Calculated properties

Within DFT (r2SCAN), Ca$_{2}$ScN$_{2}$ (space group No. 164) (spin-orbit: if heavy) is found to have a resistivity at 300 K of a square wire 8 nm wide in r2SCAN, with any correction for spin-orbit coupling of 24.0 μΩ cm and a product of density and phonon-limited resistivity at 300 K of 17.5 μΩ cm g/cm³. Ti$_{2}$Mo$_{9}$Tc (space group No. 164) (spin-orbit: if heavy) was studied in DFT (r2SCAN), where its resistivity at 300 K of a square wire 8 nm wide in r2SCAN, with any correction for spin-orbit coupling equals 17.3 μΩ cm. Within DFT (r2SCAN), Mo$_{2}$NiP$_{3}$ (space group No. 194) (spin-orbit: if heavy) is found to have a resistivity at 300 K of a square wire 8 nm wide in r2SCAN, with any correction for spin-orbit coupling of 29.5 μΩ cm. Ti$_{4}$ZnC$_{3}$ (space group No. 194) (spin-orbit: if heavy) was studied in DFT (r2SCAN), where its resistivity at 300 K of a square wire 8 nm wide in r2SCAN, with any correction for spin-orbit coupling equals 34.2 μΩ cm. MgSc7N8 (space group Fm-3m) (spin-orbit: if heavy) was studied in DFT (r2SCAN), where its resistivity at 300 K of a square wire 8 nm wide in r2SCAN, with any correction for spin-orbit coupling equals 64.7 μΩ cm. Within DFT (r2SCAN), Rh$_{3}$ZnGa$_{2}$ (space group No. 123) (spin-orbit: if heavy) is found to have a resistivity at 300 K of a square wire 8 nm wide in r2SCAN, with any correction for spin-orbit coupling of 27.6 μΩ cm. Within DFT (r2SCAN), Mg$_{3}$Al$_{13}$O$_{2}$ (space group No. 164) is found to have a resistivity at 300 K of a square wire 8 nm wide in r2SCAN, with any correction for spin-orbit coupling of 9.9 μΩ cm, a Drude lifetime of the electrons at 300 K in r2SCAN, with any correction for spin-orbit coupling of 12.6 fs, a phonon-limited resistivity at 77 K by Ziman's formula in r2SCAN, with any correction for spin-orbit coupling of 0.77 μΩ cm, a plasma energy in r2SCAN, with any correction for spin-orbit coupling of 7.08 eV, a rise of the phonon-limited resistivity with temperature at 300 K in r2SCAN, with any correction for spin-orbit coupling of 0.397 % per K and a ratio of the highest to the lowest resistivity by direction in r2SCAN, with any correction for spin-orbit coupling of 60.48. Within DFT (r2SCAN), SrGaC3 (space group P6/mmm) (spin-orbit: if heavy) is found to have a resistivity at 300 K of a square wire 8 nm wide in r2SCAN, with any correction for spin-orbit coupling of 24.9 μΩ cm. NbSiAs (space group No. 129) (spin-orbit: if heavy) was studied in DFT (r2SCAN), where its resistivity at 300 K of a square wire 8 nm wide in r2SCAN, with any correction for spin-orbit coupling equals 82.5 μΩ cm. Within DFT (r2SCAN), ScZr$_{3}$CN$_{3}$ (space group No. 221) (spin-orbit: if heavy) is found to have a resistivity at 300 K of a square wire 8 nm wide in r2SCAN, with any correction for spin-orbit coupling of 24.7 μΩ cm. MgPdBe$_{4}$ (space group No. 216) (spin-orbit: if heavy) was studied in DFT (r2SCAN), where its resistivity at 300 K of a square wire 8 nm wide in r2SCAN, with any correction for spin-orbit coupling equals 90.2 μΩ cm. Sc$_{3}$Zr$_{2}$N$_{5}$ (space group No. 12) (spin-orbit: if heavy) was studied in DFT (r2SCAN), where its resistivity at 300 K of a square wire 8 nm wide in r2SCAN, with any correction for spin-orbit coupling equals 27.2 μΩ cm. Within DFT (r2SCAN), Pd$_{3}$S$_{2}$ (space group No. 155) (spin-orbit: if heavy) is found to have a resistivity at 300 K of a square wire 8 nm wide in r2SCAN, with any correction for spin-orbit coupling of 51.7 μΩ cm. Within DFT (r2SCAN), LiCuBe$_{6}$Al (space group No. 109) (spin-orbit: if heavy) is found to have a resistivity at 300 K of a square wire 8 nm wide in r2SCAN, with any correction for spin-orbit coupling of 28.6 μΩ cm. NiAlSi (space group P4/nmm) (spin-orbit: if heavy) was studied in DFT (r2SCAN), where its resistivity at 300 K of a square wire 8 nm wide in r2SCAN, with any correction for spin-orbit coupling equals 18.9 μΩ cm. Sc2GaAl (space group Fm-3m) (spin-orbit: if heavy) was studied in DFT (r2SCAN), where its resistivity at 300 K of a square wire 8 nm wide in r2SCAN, with any correction for spin-orbit coupling equals 43.1 μΩ cm. Sc3Ga4O10 (space group R-3m) (spin-orbit: if heavy) was studied in DFT (r2SCAN), where its resistivity at 300 K of a square wire 8 nm wide in r2SCAN, with any correction for spin-orbit coupling equals 79.8 μΩ cm. Within DFT (r2SCAN), YCoAl$_{5}$ (space group No. 123) (spin-orbit: if heavy) is found to have a resistivity at 300 K of a square wire 8 nm wide in r2SCAN, with any correction for spin-orbit coupling of 20.4 μΩ cm. V$_{2}$NH (space group No. 166) (spin-orbit: if heavy) was studied in DFT (r2SCAN), where its resistivity at 300 K of a square wire 8 nm wide in r2SCAN, with any correction for spin-orbit coupling equals 29.9 μΩ cm. Within DFT (r2SCAN), Pd$_{9}$In$_{7}$Se$_{4}$ (space group No. 166) (spin-orbit: if heavy) is found to have a resistivity at 300 K of a square wire 8 nm wide in r2SCAN, with any correction for spin-orbit coupling of 129.8 μΩ cm. Within DFT (r2SCAN), Sc$_{3}$CS$_{2}$ (space group No. 164) (spin-orbit: if heavy) is found to have a resistivity at 300 K of a square wire 8 nm wide in r2SCAN, with any correction for spin-orbit coupling of 42.7 μΩ cm. YTi3B8 (space group P6/mmm) (spin-orbit: if heavy) was studied in DFT (r2SCAN), where its resistivity at 300 K of a square wire 8 nm wide in r2SCAN, with any correction for spin-orbit coupling equals 23.1 μΩ cm. LiMgCuGa (space group No. 216) (spin-orbit: if heavy) was studied in DFT (r2SCAN), where its resistivity at 300 K of a square wire 8 nm wide in r2SCAN, with any correction for spin-orbit coupling equals 17.8 μΩ cm. Within DFT (r2SCAN), ScGa$_{2}$ (space group No. 74) (spin-orbit: if heavy) is found to have a resistivity at 300 K of a square wire 8 nm wide in r2SCAN, with any correction for spin-orbit coupling of 29.2 μΩ cm.